AM05 run on HfTiN2 (space group I41/amd) finished: volume = 10.5 Å³/atom
SevenNet-0 (machine-learned potential) run on NbSbP2O10 (space group #99) finished: formation energy = -2.09 eV/atom